Computed values

the gas-phase reaction W(CO)5 → W(CO)4 + CO by ωB97M-V//PBE0-D3(BJ) (remark: this method missed its lab check) -> enthalpy of bond dissociation at 298 K 177.1 kJ mol⁻¹, Gibbs energy change on reaction at 298 K and 1 bar 130 kJ mol⁻¹, Gibbs energy change on reaction at 500 K and 1 bar 97 kJ mol⁻¹, Gibbs energy change on reaction at 700 K and 1 bar 64 kJ mol⁻¹